formula  system  method  remark  result
sublimation Zn2(C7H14NS2)4(s) → Zn2(C7H14NS2)4(g) (C7H14NS2 has SMILES CCCCCCNC(=S)[S-])  molecular solid, P1̄, 1 f.u. per primitive cell  r2SCAN+rVV10//rev-vdW-DF2  the same calculation in rev-vdW-DF2 missed its lab check on differences between like compounds  static sublimation energy without vibrational contributions 369.7 kJ mol⁻¹; molar enthalpy of sublimation at T = 298 K, taken as the electronic sublimation energy minus 2RT 364.7 kJ mol⁻¹
solid Ga(C12H22N3)(Me)2 (C12H22N3 has SMILES CN(C)Cc1ccc(CNC(C)(C)C)[n-]1)  molecular solid, P21/c, 4 f.u. per primitive cell, assumed isostructural with the aluminum analogue  r2SCAN-D4//rev-vdW-DF2  the same calculation in rev-vdW-DF2 missed its lab check on differences between like compounds  static sublimation energy without vibrational contributions 120.8 kJ mol⁻¹; molar enthalpy of sublimation at T = 298 K, taken as the electronic sublimation energy minus 2RT 115.9 kJ mol⁻¹; D4 dispersion contribution to the static sublimation energy 71.0 kJ mol⁻¹
solid Zr(C14H24N)(C7H7) (C14H24N has SMILES Cc1c(C(C)(C)C)[n-]c(C(C)(C)C)c1C, C7H7 has SMILES C1=CC=C[CH-]C=C1)  molecular solid, space group P212121, 4 formula units in the primitive cell  rev-vdW-DF2  this method missed its lab check on differences between like compounds; this functional's sublimation energies depend on the pseudopotentials  static sublimation energy without vibrational contributions 128.2 kJ mol⁻¹; molar enthalpy of sublimation at T = 298 K, taken as the electronic sublimation energy minus 2RT 123.2 kJ mol⁻¹; crystal dissociation energy into unrelaxed monomers 131.3 kJ mol⁻¹; intramolecular energy change on going from the crystal conformation to the relaxed gas-phase conformation -3.1 kJ mol⁻¹
solid C12H28GeO4 (SMILES CC(C)[O][Ge]([O]C(C)C)([O]C(C)C)[O]C(C)C)  molecular crystal, SG I41/a, 2 f.u./primitive cell  rev-vdW-DF2  this method missed its lab check on differences between like compounds; this functional's sublimation energies depend on the pseudopotentials  static sublimation energy without vibrational contributions 106.4 kJ mol⁻¹; ΔH_subl at T = 298 K 102.2 kJ mol⁻¹; crystal dissociation energy into unrelaxed monomers 113.9 kJ mol⁻¹; intramolecular energy change on going from the crystal conformation to the relaxed gas-phase conformation -7.6 kJ mol⁻¹
solid Ga(C7H13N2)(Me)2 (C7H13N2 has SMILES CN=C(C)C=C(C)[N-]C)  molecular crystal, space group Pmmn, 2 formula units per primitive cell, hypothetical packing copied from the Al analogue  rev-vdW-DF2  this method missed its lab check on differences between like compounds; this functional's sublimation energies depend on the pseudopotentials  static sublimation energy without vibrational contributions 102.0 kJ mol⁻¹; ΔH_subl at T = 298 K 96.8 kJ mol⁻¹; crystal dissociation energy into unrelaxed monomers 103.6 kJ mol⁻¹; intramolecular energy change on going from the crystal conformation to the relaxed gas-phase conformation -1.6 kJ mol⁻¹
solid W(iPr-amd)(C5Me5)(CO)2  molecular solid, space group P212121, 4 formula units in the primitive cell  r2SCAN-D4//rev-vdW-DF2  the same calculation in rev-vdW-DF2 missed its lab check on differences between like compounds  static sublimation energy without vibrational contributions 125.6 kJ mol⁻¹; molar enthalpy of sublimation at T = 298 K, taken as the electronic sublimation energy minus 2RT 120.6 kJ mol⁻¹; D4 dispersion contribution to the static sublimation energy 80.9 kJ mol⁻¹
solid Sn(C17H31N2)Cl (C17H31N2 has SMILES CCCCC(=NC1CCCCC1)[N-]C1CCCCC1)  molecular crystal, space group Cmc21, 2 formula units per primitive cell  r2SCAN+rVV10//rev-vdW-DF2  the same calculation in rev-vdW-DF2 missed its lab check on differences between like compounds  static sublimation energy without vibrational contributions 145.1 kJ mol⁻¹; molar enthalpy of sublimation at T = 298 K, taken as the electronic sublimation energy minus 2RT 140.1 kJ mol⁻¹
sublimation La2(C4H14NSi2)6(s) → La2(C4H14NSi2)6(g) (C4H14NSi2 has SMILES C[SiH](C)[N-][SiH](C)C)  molecular crystal, SG P1̄, 2 f.u./primitive cell  rev-vdW-DF2  this method missed its lab check on differences between like compounds; this functional's sublimation energies depend on the pseudopotentials  static sublimation energy without vibrational contributions 197.4 kJ mol⁻¹; ΔH_subl at T = 298 K 195.3 kJ mol⁻¹; crystal dissociation energy into unrelaxed monomers 215.8 kJ mol⁻¹; intramolecular energy change on going from the crystal conformation to the relaxed gas-phase conformation -18.4 kJ mol⁻¹
crystalline Lu(C₅H₅)₃  molecular crystal, space group P212121, 4 formula units per primitive cell, hypothetical packing copied from the Yb analogue  rev-vdW-DF2  this method missed its lab check on differences between like compounds; this functional's sublimation energies depend on the pseudopotentials  static sublimation energy without vibrational contributions 120.9 kJ mol⁻¹; ΔH_subl at T = 298 K 115.3 kJ mol⁻¹; crystal dissociation energy into unrelaxed monomers 124.1 kJ mol⁻¹; intramolecular energy change on going from the crystal conformation to the relaxed gas-phase conformation -3.2 kJ mol⁻¹
reaction Mo₂(O₂CCF₃)₄(cr) = Mo₂(O₂CCF₃)₄(g)  molecular solid, P1̄, 1 f.u. per primitive cell  r2SCAN-D4//rev-vdW-DF2  the same calculation in rev-vdW-DF2 missed its lab check on differences between like compounds  static sublimation energy without vibrational contributions 141.9 kJ mol⁻¹; ΔH_subl at T = 298 K 135.4 kJ mol⁻¹; D4 dispersion contribution to the static sublimation energy 71.1 kJ mol⁻¹
solid Ga(iPr-amd)3  molecular crystal, space group R3, 1 formula unit per primitive cell, hypothetical packing copied from the In analogue, an ordered model of a disordered crystal  r2SCAN+rVV10//rev-vdW-DF2  the same calculation in rev-vdW-DF2 missed its lab check on differences between like compounds  static sublimation energy without vibrational contributions 150.8 kJ mol⁻¹; ΔH_subl at T = 298 K 147.4 kJ mol⁻¹
sublimation Ga2(tBu)2(NEtMe)2Cl2(s) → Ga2(tBu)2(NEtMe)2Cl2(g)  molecular solid, P4̄21c, 4 f.u. per primitive cell, assumed isostructural with the aluminum analogue  r2SCAN+rVV10//rev-vdW-DF2  the same calculation in rev-vdW-DF2 missed its lab check on differences between like compounds  static sublimation energy without vibrational contributions 127.1 kJ mol⁻¹; molar enthalpy of sublimation at T = 298 K, taken as the electronic sublimation energy minus 2RT 122.2 kJ mol⁻¹